Calculated properties

HSE06 on r2SCAN+rVV10 geometries predicts that a freestanding Hf<sub>0.5</sub>Zr<sub>0.5</sub>O<sub>2</sub> membrane with (100) faces and 8 cation layers, derived from the polar oIII polymorph (Pca2_1) (polar axis c, Hf and Zr in alternate planes, bare) (remark: this method missed its lab check; the k-mesh can miss a band edge) has a bulk-referenced IP on the positive side of the polarization of 8.50 eV and an E<sub>vac</sub> − E<sub>VBM</sub>(bulk) at the negative polar surface of 8.80 eV.